Sn3S2Se4, atomically thin sheet, biaxially strained in plane by -0.8% / PBEsol / hole mass (harmonic mean over directions) 0.404 m_e / energy relative to the unstrained cell 1.629 meV/atom / mean in-plane stress, positive in tension -0.706 N/m
PdPtSe2S2, atomically thin sheet / PBE (remark: doubtful) / hole mass (harmonic mean over directions) 1.040 m_e
cubic TiGeO4 in F-43m / PBEsol (remark: doubtful) / hole mass (harmonic mean over directions) 2.266 m_e
monoclinic VNbO5 in Cm, at 12 GPa / PBE / hole mass (harmonic mean over directions) 1.889 m_e
monoclinic SnCdGe2O7 in C2, uniaxial [100] strain of +2% / PBEsol / hole mass (harmonic mean over directions) 2.588 m_e / energy relative to the unstrained cell 1.859 meV/atom / uniaxial stress, positive in tension 2.421 GPa
monoclinic GeSi3 in P2/m, uniaxial [100] strain of -1% / PBE (remark: doubtful: the gap is so narrow that the bands may be inverted) / hole mass (harmonic mean over directions) 0.206 m_e
rhombohedral PtSn3S8 in R-3m / GLLB-SC / hole mass (harmonic mean over directions) 1.466 m_e
rhombohedral SnAl2MgO6 in R32, at 12 GPa / r2SCAN / hole mass (harmonic mean over directions) 0.767 m_e